Simulation summary

formula; space group; lab value; method; remark; result
C15 YFe2; Fd-3m; ordered moment = 1.77 μB (cubic, for Fe, from net magnetization and neutron Y moment); PBE0; -; "spin moment of Y 0.74 μB; spin moment of Fe 2.99 μB"
Ni3Si; Pm-3m; -; B3LYP; -; volume 11 Å³ per atom
Ni2VGa; Fm-3m, No. 225; -; vdW-DF-cx; -; "spin moment of Ni 0.00 μB; spin moment of V 0.00 μB"
Ba2NiWO6; Fm-3m; -; r²SCAN; in its own antiferromagnetic order; net moment 0.0 μB per atom